H3PO4-assisted hydrolysis of the Si–N bond in the SiCN cluster model Si(CH3)2(NH2)-NHSiH3 in aqueous solution, microsolvated by 3 extra waters, 1 mol/L etchant, associative route, not the most favorable path found by r²SCAN-D4/SMD//B3LYP-D4 (remark: this method missed its lab check; ωB97M-V's Si-N barriers are far below those from measured etch rates) => overall free-energy barrier ΔG‡ (25 °C, largest climb from the reactants or any earlier minimum) 42.1 kJ mol⁻¹